Calculated properties

- LiNiSn (P63/mmc): DFT-r2SCAN phonon-limited resistivity at 300 K 10.9 μΩ cm